First-principles data

crystal  space group  case  functional  remark  result
RhTiGe  -  (11-20)-oriented slab, roughly 9 angstroms thick, using the ordered phase's crystallographic axes, outermost rhodium atoms replaced by copper  r2SCAN  -  D(E) averaged from about 0.2 eV below to about 0.2 eV above E$_F$ 0.642 states/eV per atom
Ni$_8$Nb  -  (100)-oriented slab, ~11 Å thick ({110} of the parent cubic lattice), outermost Ni replaced by Cu  HSEsol  -  D(E) averaged from about 0.2 eV below to about 0.2 eV above E$_F$ 0.315 states/eV per atom; near-E$_F$ spin polarization -14.03 %; largest local spin magnetic moment μ$_{spin}$ 0.637 μB
Sc$_4$Y  No. 139  -  HSE06  -  D(E) averaged from about 0.2 eV below to about 0.2 eV above E$_F$ 1.503 states/eV per atom
(101)-oriented AgAu$_4$Ni surface  No. 123  11.1 Å thin film  HSE06  -  D(E) averaged from about 0.2 eV below to about 0.2 eV above E$_F$ 0.370 states/eV per atom
(110)-oriented GaMn$_4$Hf$_5$ surface  No. 123  8.9 Å thin film  HSE06  -  D(E) averaged from about 0.2 eV below to about 0.2 eV above E$_F$ 0.563 states/eV per atom; near-E$_F$ spin polarization -7.44 %; largest local spin magnetic moment μ$_{spin}$ 3.987 μB
(110)-oriented Pd$_4$Ti surface  No. 87  4.4 Å thin film  PBEsol  -  D(E) averaged from about 0.2 eV below to about 0.2 eV above E$_F$ 1.049 states/eV per atom
CuTi$_4$Si$_4$  No. 12  -  SG4  -  D(E) averaged from about 0.2 eV below to about 0.2 eV above E$_F$ 0.504 states/eV per atom
(11-20)-oriented corundum-type vanadium sesquioxide surface  -  7.2 Å thin film  r2SCAN  doubtful: the cells may be in different spin or electronic states, so their differences needn't come from the stated change  D(E) averaged from about 0.2 eV below to about 0.2 eV above E$_F$ 0.331 states/eV per atom; near-E$_F$ spin polarization 61.82 %; largest local spin magnetic moment μ$_{spin}$ 1.644 μB
(11-20)-oriented GaAgMgBa surface  No. 160  9.4 Å thin film  PBEsol  -  D(E) averaged from about 0.2 eV below to about 0.2 eV above E$_F$ 0.493 states/eV per atom
(110)-oriented Pd$_4$RuSc$_5$ surface  No. 123  4.6 Å thin film  r2SCAN+SOC  -  D(E) averaged from about 0.2 eV below to about 0.2 eV above E$_F$ 0.657 states/eV per atom
ZnAg$_5$Mg$_4$  -  (110)-oriented slab, thickness of about 9 Å, with substitution of the outermost Mg by In  optB88-vdW  doubtful  D(E) averaged from about 0.2 eV below to about 0.2 eV above E$_F$ 0.359 states/eV per atom
(110)-oriented AlNi$_2$Mo surface  No. 123  5.7 Å thin film  r2SCAN+rVV10  -  D(E) averaged from about 0.2 eV below to about 0.2 eV above E$_F$ 0.766 states/eV per atom
Al$_4$Mn  -  (110)-oriented slab, parent-cubic {210} orientation, with a thickness of about 9 Å  PBEsol  -  D(E) averaged from about 0.2 eV below to about 0.2 eV above E$_F$ 0.544 states/eV per atom; near-E$_F$ spin polarization 4.36 %; largest local spin magnetic moment μ$_{spin}$ 1.926 μB
Ca3Au4Ge2  C2/m  -  WC  -  D(E) averaged from about 0.2 eV below to about 0.2 eV above E$_F$ 0.451 states/eV per atom
Ti2Si  I4/mcm  (100) surface, 15.2 Å film  PBEsol  -  D(E) averaged from about 0.2 eV below to about 0.2 eV above E$_F$ 0.729 states/eV per atom
(101)-oriented Pt$_2$Fe surface  No. 139  13.2 Å thin film  PBEsol  -  D(E) averaged from about 0.2 eV below to about 0.2 eV above E$_F$ 0.820 states/eV per atom; near-E$_F$ spin polarization -25.14 %; largest local spin magnetic moment μ$_{spin}$ 3.129 μB